Calculated properties

When the (010) facet of SrNiF₄ (space group #36) (film 7.2 angstroms in thickness) is calculated with HSE06 (remark: not the ground state), the calculated energy gap is 5.7 eV.